Simulation summary

r2SCAN+rVV10 gives the etch step (*Si)2(*SiH)SiCl + H2O(g) → (*Si)2SiCl(OH) + *SiH2 (H2O breaking the Si-Si dimer bond) on Si(100)-2×1 with the dangling bond of every dimer atom saturated by one H (simulation box with 1.18 nm² in-plane area) a Si-O distance at the transition state (a bond that the reaction forms) of 1.85 Å, a Si-H distance at the transition state (a bond that the reaction forms) of 2.09 Å, a scissile O–H bond length in the transition structure of 1.04 Å, a TS bond distance of the Si–Si bond cleaved in the reaction of 3.12 Å and a lower limit of the transition-state imaginary vibrational frequency of 305 1/cm.